Calculated properties

[r2SCAN+rVV10] fluorosilicate glass (SiOF) with 7% F (modelled as Si36F8O68), reaction Si-O + HCl → Si-Cl + H-O of one molecule with one Si-O bond, at one 1.59 Å bond picked as typical, with the attacked Si bonded to 1 F and 3 O, and the leaving O to 2 Si at an angle of 153° to the bond, with the molecule beside it, before it reacts (remark: the glass is a bond-switching model): distance from the attacked Si to the leaving O = 1.60 Å, distance from the attacked Si to the molecule's Cl = 3.91 Å, distance from the molecule's Cl to the transferred H = 1.29 Å, distance from the leaving O to the transferred H = 3.11 Å